HgLi2S3SeSi (Cm); PBEsol; CBM effective mass 0.22 m0
Cd2MgS2Te (P3m1); r2SCAN; CBM effective mass 0.17 m0
BiSbNb2O8 (Cm); optB86b-vdW; CBM effective mass 1.00 m0
Ir2As2TeSe (P21); r2SCAN (remark: doubtful); CBM effective mass 0.92 m0